2H-WSe2 (space group P63/mmc), Nb on W's site next to a vacancy of Se / HSE06 / magnetic moment (q = -1) 0 Bohr magnetons
β-gallium oxide (space group C2/m, #12), Hf-Ge pair (Hf_Ga–Ge_Ga) / HSE06 / magnetic moment (q = +2) 0 Bohr magnetons
C-type yttrium oxide, Si incorporated on the Y sublattice / HSE06 (remark: some electrons of Si_Y(-2) may be the host's own) / magnetic moment (q = -2) 1 Bohr magnetons
monoclinic zirconia (space group P21/c, #14), Nb-Cl pair (Nb_Zr–Cl_O) / HSE06 / magnetic moment (q = +4) 0 Bohr magnetons / magnetic moment (q = +2) 0 Bohr magnetons / magnetic moment (q = +1) 1 Bohr magnetons / magnetic moment (q = 0) 2 Bohr magnetons / magnetic moment (q = -1) 1 Bohr magnetons / magnetic moment (q = -2) 0 Bohr magnetons
monoclinic hafnium oxide, Lu-In pair (Lu_Hf–In_Hf) / HSE06 (remark: the host may rearrange around In_Hf–Lu_Hf(0)) / magnetic moment (q = 0) 0 Bohr magnetons
α-alumina (space group R-3c, #167), vacancy-C pair (v_O–C_Al) / HSE06 (remark: C_Al–v_O(-4) can rearrange into a lower defect; C_Al–v_O(-4) may not be converged; C_Al–v_O can rearrange into a lower defect; the host may rearrange around C_Al–v_O(-4)) / magnetic moment (q = -4) 1 Bohr magnetons
diamond-cubic germanium (space group Fd-3m, #227), Si-B pair (Si_Ge–B_Ge) / HSE06 / magnetic moment (q = -1) 0 Bohr magnetons
4H-silicon carbide, vacancy-Si pair (v_C–Si_C) / HSE06 (remark: Si_C–v_C(-2) can rearrange into a lower defect; Si_C–v_C can rearrange into a lower defect) / magnetic moment (q = -2) 0 Bohr magnetons